First-principles data

Formula; Symmetry; Case; Theory; Remark; Result
GaAl3N4; P63mc; -; DFT (r2SCAN); -; "calculated density 4.03 g/cm^3; E_hull (compound itself excluded from the hull) 2 meV per atom; atomization energy per atom 5.48 eV per atom"
niobium oxydichloride (NbOCl2); C2; -; DFT-PBE; -; "calculated density 3.06 g/cm^3; E_hull (compound itself excluded from the hull) -43 meV per atom; atomization energy per atom 5.10 eV per atom"
Tb6Co2Ga; Immm; -; DFT (r2SCAN); 4f moments left out; magnetic moment per atom 0.00 μB per atom
Mg2Al2Se5; P-3m1; -; r²SCAN+rVV10; -; "calculated density 3.97 g/cm^3; E_hull (compound itself excluded from the hull) 17 meV per atom; atomization energy per atom 3.94 eV per atom"
CsCuMnF5; C2/m; -; a learned potential, on a structure that the potential relaxed and DFT didn't; -; "mean atomic volume of the structure optimised with a machine-learned potential and not with DFT 14.76 A^3/atom; E_f (MLIP energy and geometry, not DFT-relaxed) -2.548 eV per atom; energy relative to competing phases from a machine-learning potential, on a geometry optimized with the potential but not with DFT 47 meV per atom"
CsLi2TaS4; Ama2; gap: HSE06; the Bethe-Salpeter equation (on r²SCAN's bands, from HSE06's gap); -; energy of the lowest optically active exciton (with Eg from HSE06) 2.57 eV
CaPt2Al3; P6/mmm; -; DFT-PBE; -; magnetic moment per atom 0.00 μB per atom
Rb2Pt3Se4; R-3m; -; r²SCAN+rVV10; -; "calculated density 6.92 g/cm^3; E_hull (compound itself excluded from the hull) 32 meV per atom; atomization energy per atom 4.17 eV per atom"